Computed values

Rb₂MgHg₃F₁₂ in R-3m | r2SCAN | magnetic moment: 0.11 μB/atom